optB88-vdW//rev-vdW-DF2 run on conversion of surface-bound cyclo[C(CH2CH2)CH(O)CHCHCHCH] to cyclo[C(CHCH2)CH(O)CHCHCHCH] by O adatoms, with OH* as co-product, on Ru(10-15) (remark: the same calculation in rev-vdW-DF2 missed its lab check; a lower path, on which other bonds change too, may exist) finished: activation energy E_a (reference: reactants adsorbed separately) = 1.75 eV
RPBE//rev-vdW-DF2 run on reaction Mo(C6H6)(CO)3* + O* → Mo(cyclo[CCHCHCHCHCH])(CO)3* + OH* on Mo(110) finished: activation energy E_a (reference: reactants adsorbed separately) = 2.66 eV